Simulation summary

Compound	Symmetry	System	Theory	Remark	Result
Sr3Al2Hf3O12	R3	neutral O vacancy (site 1 of 4), 40-atom cell	HSE06	-	computed energy gap between occupied and unoccupied states 2.727 eV
alpha-PbO2	Pbcn	Bi substituting for Pb, 1 in 8	PBEsol	-	computed energy gap between occupied and unoccupied states 0.000 eV
copper zinc tin selenide	I-42m	-	SOGGA11	-	computed energy gap between occupied and unoccupied states 0.000 eV
NaBTiO4	I-4	Sr substituting for Na, 1 in 5	DD-r²SCANH	-	computed energy gap between occupied and unoccupied states 4.379 eV; M_tot per cell 1 μ_B; highest spin magnetic moment among all atomic sites 0.759 μ_B
Pb2SeTe	C2/m	Sb-on-Pb substitution (Sb_{Pb}) (site 2 of 2), 1 in 18	SCAN	-	computed energy gap between occupied and unoccupied states 0.000 eV
NaAuS2O8	P21/c	-	HSEsol	-	computed energy gap between occupied and unoccupied states 3.418 eV
Al2GaN4Sc	Cmmm	Si-on-Ga substitution (Si_{Ga}), 1 in 4	HSE06	-	computed energy gap between occupied and unoccupied states 0.000 eV
S7Y8	I4/mmm	Sc-on-Y substitution (Sc_{Y}) (6-fold site), 1 in 16	HSE06	-	computed energy gap between occupied and unoccupied states 0.000 eV
BaBiLi	P4/nmm	neutral Bi vacancy defect (Vac_{Bi}), 24-atom cell	HSE06	-	computed energy gap between occupied and unoccupied states 0.000 eV
AlAsGa5Sb5	Pm	Ge-on-Ga substitution (Ge_{Ga}) (site 5 of 5), 1 in 20	LDA	-	computed energy gap between occupied and unoccupied states 0.000 eV
Ge2Si3Sn	I-4m2	-	TM	-	computed energy gap between occupied and unoccupied states 0.185 eV
BaCa3Pd	I4mm	Au-on-Pd substitution (Au_{Pd}), 1 in 5	PBEsol	-	computed energy gap between occupied and unoccupied states 0.000 eV
beta′-molybdic oxide	-	Lu-on-Mo substitution (Lu_{Mo}) (site 1 of 2), 1 in 8	HSE06	-	computed energy gap between occupied and unoccupied states 1.925 eV; M_tot per cell 3 μ_B; highest spin magnetic moment among all atomic sites 0.907 μ_B
MoSe4Sn	-	Cl-on-Se substitution (Cl_{Se}) (next to 2 Mo and 1 Sn) in a sheet, 1 in 24	HSE06	-	computed energy gap between occupied and unoccupied states 0.000 eV
Al2BiO8Sb	Cmmm	Ga-on-Al substitution (Ga_{Al}), 1 in 4	HSE06	-	computed energy gap between occupied and unoccupied states 1.984 eV
laitakarite (Bi4Se3)	-	Sc-on-Bi substitution (Sc_{Bi}) (6-fold site), 1 in 16	SCAN+rVV10	-	computed energy gap between occupied and unoccupied states 0.093 eV
weberite-type Ag2F7GaMg	-	O-on-F substitution (O_{F}) (next to 1 Ga), 1 in 28	DD-r²SCANH	-	computed energy gap between occupied and unoccupied states 4.532 eV; M_tot per cell 1 μ_B; highest spin magnetic moment among all atomic sites 0.572 μ_B
Al4NP3	Amm2	neutral P vacancy defect (Vac_{P}) (site 1 of 2), 32-atom cell	optB88-vdW	-	computed energy gap between occupied and unoccupied states 0.000 eV
AsIn4P3	I2_12_12_1	neutral As vacancy defect (Vac_{As}), 32-atom cell	r²SCAN+D4	doubtful: the moment doesn't fit the electron count, so bands are partly filled on this k-mesh	computed energy gap between occupied and unoccupied states 0.000 eV
Al4AsP3	P3m1	Si-on-As substitution (Si_{As}), 1 in 4	HSE06	-	computed energy gap between occupied and unoccupied states 0.000 eV
Cd2SSe	R3m	neutral Cd vacancy (site 2 of 8), 48-atom cell	HSE06	-	computed energy gap between occupied and unoccupied states 0.000 eV; highest spin magnetic moment among all atomic sites 0.029 μ_B
AsGa7N2P4	Cm	Sb-on-P substitution (Sb_{P}) (site 1 of 4), 1 in 12	PBEsol	-	computed energy gap between occupied and unoccupied states 0.000 eV
strontium metavanadate	C2/m	K-on-Sr substitution (K_{Sr}), 1 in 6	DD-PBE0	doubtful: the k-mesh, or the interpolation on it, may be too coarse	computed energy gap between occupied and unoccupied states 0.474 eV
Cu2O5W	C2/m	-	HSE12	-	computed energy gap between occupied and unoccupied states 3.912 eV; highest spin magnetic moment among all atomic sites 0.798 μ_B
Ra3Mg2Sb4	C2/m	-	HSE06	-	computed energy gap between occupied and unoccupied states 0.124 eV
2H-CuAlO2	P63/mmc	Mn substituting for Al, 1 in 8	HSE06	doubtful: the cell's symmetry or starting geometry may have kept it from a lower structure	computed energy gap between occupied and unoccupied states 0.000 eV
Cu4PdU	F-43m	neutral U vacancy defect (Vac_{U}), 24-atom cell	PBEsol	doubtful: the moment doesn't fit the electron count, so bands are partly filled on this k-mesh	computed energy gap between occupied and unoccupied states 0.000 eV
In4P2AsSb	Amm2	Si substituting for As (site 2 of 2), 1 in 4	TM	-	computed energy gap between occupied and unoccupied states 0.000 eV
Cs12Na4Pb15Sb	Cm	-	vdW-DF3-opt1	-	computed energy gap between occupied and unoccupied states 0.000 eV
HfSSe3Ti	-	Ga-on-Ti substitution (Ga_{Ti}) in a sheet, 1 in 6	PBEsol	-	computed energy gap between occupied and unoccupied states 0.000 eV; computed maximum bandgap in the neighbourhood of the Fermi energy 0.291 eV
RbCrS2O8	P-3	P substituting for O (4-fold site), 1 in 24	HSE06	-	computed energy gap between occupied and unoccupied states 1.240 eV; highest spin magnetic moment among all atomic sites 2.857 μ_B
CdCu2GeTe4	I-42m	Ca-on-Cd substitution (Ca_{Cd}), 1 in 4	HSE06	-	computed energy gap between occupied and unoccupied states 0.815 eV